First-principles data

Formula & Symmetry & System & Theory & Result \\
\hline
KIrSe2(11-20) surface & R-3m & slab thickness = 11.6 Å & r²SCAN & average nearest-neighbor distance 2.650 Å; vertical distance between the film's topmost and bottommost nuclei 10.78 Å; shortest interatomic distance d_min 2.377 Å \\
W2Se3Te & P2/m & sheet, 1 layer & r²SCAN+D3(BJ) & average nearest-neighbor distance 2.560 Å; vertical height h between the lowest and highest atoms 3.540 Å; length of lattice vector a 3.360 Å; lattice parameter b 5.807 Å \\
BaInGe(11-20) surface & P3m1 & slab thickness = 11.4 Å & r²SCAN & average nearest-neighbor distance 2.975 Å; vertical distance between the film's topmost and bottommost nuclei 9.785 Å; shortest interatomic distance d_min 2.625 Å \\
ZrTiO4 & - & (110)-oriented slab, thickness ≈ 7 Å, indexed as {100} in the underlying tetragonal cell, Se substituted for the outermost O & PBEsol & average nearest-neighbor distance 2.070 Å; vertical height h between the lowest and highest atoms 8.025 Å; distance from a substituted site to the nearest host atom in the film 2.443 Å \\
TaRh5Ga4 & P4/mmm & (110) surface, 6.2 Å film & r²SCAN & average nearest-neighbor distance 2.563 Å; vertical distance between the film's topmost and bottommost nuclei 4.538 Å; shortest interatomic distance d_min 2.513 Å \\
LaAg2Al2(100) surface & P4/nmm & slab thickness = 8.8 Å & r²SCAN & average nearest-neighbor distance 2.728 Å; vertical distance between the film's topmost and bottommost nuclei 6.896 Å; shortest interatomic distance d_min 2.513 Å \\
ZrRhAs(010) surface & Pnma & slab thickness = 5.9 Å & r²SCAN & average nearest-neighbor distance 2.528 Å; vertical distance between the film's topmost and bottommost nuclei 4.217 Å; shortest interatomic distance d_min 2.317 Å \\
PdAgSn2(11-20) surface & P-3m1 & slab thickness = 10.4 Å & r²SCAN & average nearest-neighbor distance 2.715 Å; vertical distance between the film's topmost and bottommost nuclei 8.389 Å; shortest interatomic distance d_min 2.663 Å \\
Cr3Fe3GeAs2(10-10) surface & P-62m & slab thickness = 10.2 Å & PBEsol & average nearest-neighbor distance 2.346 Å; vertical distance between the film's topmost and bottommost nuclei 8.981 Å; shortest interatomic distance d_min 2.276 Å \\
AgCuF6(11-20) surface & R-3 & slab thickness = 7.9 Å & PBEsol & average nearest-neighbor distance 1.830 Å; vertical distance between the film's topmost and bottommost nuclei 7.959 Å; shortest interatomic distance d_min 1.724 Å \\
wolframite-type FeMoO4(001) surface & - & slab thickness = 4.9 Å & r²SCAN & average nearest-neighbor distance 1.794 Å; vertical distance between the film's topmost and bottommost nuclei 4.340 Å; shortest interatomic distance d_min 1.762 Å \\
Au8Sb(110) surface & I4/mmm & slab thickness = 12.6 Å & r²SCAN & average nearest-neighbor distance 2.864 Å; vertical distance between the film's topmost and bottommost nuclei 10.64 Å; shortest interatomic distance d_min 2.829 Å \\
Y2RhSi2 & - & (100)-oriented slab, slab thickness of about 13 Å, indexed in the ordered cell, Y atoms nearest the surface replaced with La & PBEsol & average nearest-neighbor distance 2.660 Å; vertical height h between the lowest and highest atoms 12.26 Å; distance from a substituted site to the nearest host atom in the film 3.018 Å \\
ZrMoGe & Pnma & (001) surface, 12.4 Å film & r²SCAN & average nearest-neighbor distance 2.643 Å; vertical distance between the film's topmost and bottommost nuclei 10.82 Å; shortest interatomic distance d_min 2.560 Å \\
CaGa2Sn(001) surface & Pnma & slab thickness = 11.3 Å & r²SCAN & average nearest-neighbor distance 2.768 Å; vertical distance between the film's topmost and bottommost nuclei 10.40 Å; shortest interatomic distance d_min 2.498 Å \\
La3Bi2Te & Immm & (100) surface, 9.2 Å film & r²SCAN & average nearest-neighbor distance 3.214 Å; vertical distance between the film's topmost and bottommost nuclei 7.307 Å; shortest interatomic distance d_min 3.137 Å \\
Ti4Pd(001) surface & I4/mmm & slab thickness = 8.5 Å & r²SCAN & average nearest-neighbor distance 2.743 Å; vertical distance between the film's topmost and bottommost nuclei 6.636 Å; shortest interatomic distance d_min 2.735 Å \\
Sr4Mg3Ag(110) surface & P4/mmm & slab thickness = 14.3 Å & r²SCAN & average nearest-neighbor distance 3.434 Å; vertical distance between the film's topmost and bottommost nuclei 11.95 Å; shortest interatomic distance d_min 3.233 Å \\
CuVO3(010) surface & Cm & slab thickness = 9.4 Å & PBEsol & average nearest-neighbor distance 1.721 Å; vertical distance between the film's topmost and bottommost nuclei 8.433 Å; shortest interatomic distance d_min 1.649 Å \\
SrPdAl3 & - & (100) film, about 13 Å thick, with Sn for the outermost Al & PBEsol & average nearest-neighbor distance 2.668 Å; vertical height h between the lowest and highest atoms 11.48 Å; distance from a substituted site to the nearest host atom in the film 2.612 Å \\
Sc2ZnN(001) surface & Cmcm & slab thickness = 6.6 Å & r²SCAN & average nearest-neighbor distance 2.292 Å; vertical distance between the film's topmost and bottommost nuclei 4.461 Å; shortest interatomic distance d_min 2.168 Å \\
W3MoCr2 & P4/mmm & (110) surface, 8.6 Å film & r²SCAN & average nearest-neighbor distance 2.550 Å; vertical distance between the film's topmost and bottommost nuclei 6.628 Å; shortest interatomic distance d_min 2.477 Å \\
LaTaN2O(010) surface & P2_1/m & slab thickness = 5.8 Å & HSE06 & average nearest-neighbor distance 1.990 Å; vertical distance between the film's topmost and bottommost nuclei 4.185 Å; shortest interatomic distance d_min 1.816 Å \\
Ag5In2Sn2(010) surface & P-1 & slab thickness = 15.2 Å & PBEsol & average nearest-neighbor distance 2.852 Å; vertical distance between the film's topmost and bottommost nuclei 13.14 Å; shortest interatomic distance d_min 2.787 Å \\